DFT results

* alpha-alumina (R-3c), substitutional calcium impurity at the aluminum site next to a substitutional chlorine impurity at the oxygen site, charge +2, spin 1, about C1 symmetry, nucleus: Ca with 7 O at 2.09 to 2.84 Å and 1 Cl at 2.50 Å, part of the defect, 4.04 Å from the atom with the most spin: PBEsol on HSE06 geometries (remark: the isotropic part lacks core polarization) isotropic ⁴³Ca hyperfine coupling a -8.15 MHz, anisotropic ⁴³Ca hyperfine constant b (A∥ = a + 2b) -1.86 MHz